First-principles data

[r2SCAN] CsKMgCl4 in Pnma: r2SCAN electronic dielectric constant = 2.08
[r2SCAN] Cs₃As₄P₃ in R3: r2SCAN electronic dielectric constant = 4.91
[r2SCAN] ZrGe₂O₆ in P4₂/mnm: r2SCAN electronic dielectric constant = 4.36
[r2SCAN] Ag2BeSiTe4 in I-4: r2SCAN electronic dielectric constant = 9.06
[r2SCAN] MgAl2O4 in Imma: r2SCAN electronic dielectric constant = 2.97; vs experiment: MgAl2O4 (Fd-3m): electronic permittivity = 3 (square of refractive index)
[r2SCAN] AlSiCN in P3m1: r2SCAN electronic dielectric constant = 5.36
[r2SCAN] ZnAlON in R3m: r2SCAN electronic dielectric constant = 4.15
[r2SCAN] Cs₂GeCl₃F in Pnma: r2SCAN electronic dielectric constant = 2.85
[r2SCAN] brannerite-type MgV₂O₆: r2SCAN electronic dielectric constant = 4.67
[r2SCAN] CaCN₂ in R3̄m: r2SCAN electronic dielectric constant = 3.23
[r2SCAN] GaAlSe₃ in Pnma: r2SCAN electronic dielectric constant = 6.28
[r2SCAN] HfTi3O8 in P2: r2SCAN electronic dielectric constant = 5.97
[r2SCAN] SrPbHg6Ti8O24 in R-3: r2SCAN electronic dielectric constant = 6.85
[r2SCAN] TlPO₃ in P4̄2₁c: r2SCAN electronic dielectric constant = 3.30
[r2SCAN] defect chalcopyrite HgGa₂S₄: r2SCAN electronic dielectric constant = 6.13
[r2SCAN] Sc₂(CN₂)₃ in R3̄c: r2SCAN electronic dielectric constant = 4.36